compound; system; theory; remark; orders of magnitude by which the uptake rate on Si3N4 exceeds that on SiO2 at 150 °C; orders of magnitude by which the uptake rate on Si3N4 exceeds that on SiO2 at 250 °C; orders of magnitude by which the uptake rate on Si3N4 exceeds that on SiO2 at 350 °C
NH2/NH-terminated a-Si3N4 (4.3 and 4.3 nm⁻², respectively) versus OH-terminated a-SiO2 (4.1 nm⁻²); initial uptake of Hf(NO3)4 with no inhibitor, precursor at 10 Pa; transition-state theory on HSE06-D3(BJ)//r2SCAN+rVV10 (no better than guessing on published processes); "r2SCAN+rVV10 missed its lab check on sticking probabilities; first steps on ideal surfaces, not a film's selectivity; one patch of a glass that a learned potential made; the slab has a lower form; this approach missed its lab check on selectivity; uptake on Si3N4 may be too high"; 3.4; 3.4; 2.7